{"compound": "ordered Sn0.125Ge0.75Si0.125", "space_group": "No. 160", "method": "DFT (r2SCAN)", "volume [Å³ per atom]": 24.0}
{"compound": "BeCd3S4", "space_group": "No. 215", "method": "DFT (r2SCAN)", "volume [Å³ per atom]": 22.2}
{"compound": "ordered BiSeBr0.5Cl0.5", "space_group": "No. 6", "method": "rVV10", "volume [Å³ per atom]": 31.4}
{"compound": "NbOsP", "space_group": "No. 216", "method": "MACE-MPA-0 (machine-learned potential)", "volume [Å³ per atom]": 17.3}
{"compound": "ScZrNi4Al2", "space_group": "No. 187", "method": "DFT (PBEsol)", "volume [Å³ per atom]": 14.2}
{"compound": "In2AlN3", "space_group": "P3m1", "method": "DFT (r2SCAN)", "volume [Å³ per atom]": 13.8}
{"compound": "HSbS2", "space_group": "No. 12", "method": "HSE06+D3(BJ)", "volume [Å³ per atom]": 19.6}
{"compound": "ZrS3", "space_group": "No. 11", "system": "+1.5% [010] uniaxial strain", "method": "HSE06+D3(BJ)", "volume [Å³ per atom]": 19.9}
{"compound": "In4AlN5", "space_group": "R3m", "system": "-4.5% uniaxial strain along [1-100]", "method": "DFT (PBEsol)", "volume [Å³ per atom]": 14.2}
{"compound": "Ge5Si2C", "space_group": "No. 156", "system": "+0.75% [11-20] uniaxial strain", "method": "hybrid DFT (HSE06)", "volume [Å³ per atom]": 19.4}
{"compound": "IBrCl2", "space_group": "No. 2", "system": "8 GPa", "method": "vdW-DF3-opt2", "volume [Å³ per atom]": 23.9}
{"compound": "Y2Co3Al", "space_group": "No. 166", "method": "vdW-DF3-opt1", "volume [Å³ per atom]": 15.4}